Simulation summary

Compound, Space group, Functional, Result
magnesium sulphide (MgS), No. 176, r²SCAN + SOC, spin splitting ΔE_VB 0.00 meV; linear spin-splitting coefficient for holes 0.00 eV Å; conduction-band spin splitting 0.00 meV; conduction band spin splitting parameter α_c 0.00 eV Å
SrFe2P4O14, No. 2, r²SCAN+U, V_zz(Sr) 9.89 ×10²¹ V/m²; η_Q(Sr) 0.78; Sr quadrupolar coupling constant C_Q (absolute value) 73.0 MHz; highest NQR transition frequency for Sr 11.5 MHz
mullite-type Al8O18B4, -, r2SCAN, distance between the nearest boron and oxygen atoms 1.36 angstrom; distance between the nearest aluminum and oxygen atoms 1.72 angstrom
RuFrF6, No. 166, r2SCAN, E above hull 0.0 meV per atom; crystallographic density D_x 4.69 g/cc; formation enthalpy with spin-orbit coupling -2.383 eV/atom
TiCo5, Cmmm, r2SCAN, computed bandgap 0.0 eV
Y3Si2, No. 71, r2SCAN, shear modulus of elasticity 43.1 GPa; Young's modulus E 107 GPa; Poisson ratio 0.24; crystallographic density D_x 4.46 g/cc; bulk modulus B 61.7 GPa; universal anisotropy 1.6
NiB2F8, No. 15, r²SCAN+U+rVV10, first-order pressure coefficient of the electronic gap -7.5 meV/GPa; computed volumetric deformation potential of the energy gap 0.08 eV; computed volume deformation potential of the minimum direct band gap 0.07 eV; logarithmic volume derivative of the magnetic moment 0.00; bulk modulus B 11.2 GPa
Al2AuSr, No. 63, r2SCAN, atomic volume 23 Å^3/atom